- bare Mo(110), MoO2Cl2 adsorbed on a full inhibitor layer of butanoic acid (bound by nPrCOOH → C4H7O* + O* + ½ H2; 3.9 per nm²), 1.54 nm² cell, gas at 10 Pa: transition-state theory on r²SCAN+rVV10 (remark: not checked against measurements; it binds more strongly between the inhibitors; the inhibitors move aside, over an unknown barrier; with estimated vibrations) log10(equilibrium coverage) of the molecularly adsorbed species at 400 °C, as a fraction of sites and with reactions neglected -4.2
- outward diffusion of N at the Al-terminated θ-CuAl2(001) surface, 1.4 N atoms/nm², from its most stable site 2.15 to 5 Å deep to that up to 2.15 Å deep: rev-vdW-DF2 (remark: not checked against measurements) overall barrier height excluding zero-point energy 1.17 eV, ΔZPE‡ -0.04 eV, ν0(300 °C) 9.2e+12 s⁻¹
- aqueous oxidation of the Si-H bond of Si(SiH3)(PH2)(OH)-H (a cluster model of silicon with phosphorus) by HO2⁻, 3 more waters included explicitly, 1 mol dm⁻³ etchant, oxidation proceeds stepwise: PBE0-D3(BJ)/SMD//B3LYP-D4 (remark: this method missed its lab check) free energy of the pre-reaction complex with respect to the isolated reactants at 25 °C -12.9 kJ/mol, ΔG‡(TS1) vs. separated reactants (Si–O formation, 25 °C) 20.2 kJ/mol, Gibbs energy of the addition intermediate at 25 °C measured from the isolated reactants -3.0 kJ/mol, Gibbs free energy of TS2 (H–O formation, Si–H and O–O cleavage, H transfer) relative to the separated reactants at 25 °C 34.0 kJ/mol, Gibbs free energy change from the separated reactants to the product complex at 25 °C -452.4 kJ/mol
- reaction MoCl2(CO)(g) + e⁻ → MoCl2⁺(g) + CO(g) + 2e⁻: PBE0-D3(BJ)//ωB97X-D3(BJ) (remark: not checked against measurements; a ground state's spin is unsure) thermodynamic threshold energy at 0 K 9.85 eV
- trigonal La2O3 (lanthanum oxide) in P-3m1, A-type structure, in tension along [10-10], other stresses relaxed: PBEsol (remark: the same calculation in r2SCAN missed its lab check) theoretical tensile strength, taken at the first true-stress peak 12.1 GPa
- melt-quenched amorphous InGaZnO4 (quench rate 270 K/ps), O atom (of a hydroxyl; neighbours Zn at 2.00 Å (which has 4 O), In at 2.16 Å (5 O), In at 2.60 Å (6 O); H at 0.977 Å; 0.98 Å from the defect) at interstitial H (charge +1; as a hydroxyl; nearest metals Zn at 2.3 Å, In at 2.5 Å, Zn at 2.8 Å, In at 2.9 Å and Zn at 3.1 Å): HSE06 on r²SCAN geometries (remark: such values missed their lab check; a learned potential made the glass) ¹⁷O C_Q -5.55 MHz, EFG tensor asymmetry 0.61
- a-InGaZnO (In:Ga:Zn = 1:3:2), O atom (bonded to 1 In, 1 Ga and 2 Zn at 1.89 to 2.23 Å), quenched, defect-free, sample ID 7: r2SCAN (remark: such values missed their lab check; a learned potential made the glass) ¹⁷O C_Q 3.03 MHz, EFG tensor asymmetry 0.64
- polar orthorhombic (Pca21) Hf0.5Zr0.5O2 with Ce on 12.5% of the cation sites, σ = 0, Hf14Zr14Ce4O64 SQS (one configuration), homogeneous P reversal through P4_2/nmc: PBEsol (remark: not checked against measurements) polarization switching barrier 36.4 meV per formula unit, energy offset of the reversed-polarization state from the starting state, without dopant migration 3.4 meV per formula unit, c-axis spontaneous polarization, half the polarization change on switching 48.5 μC/cm2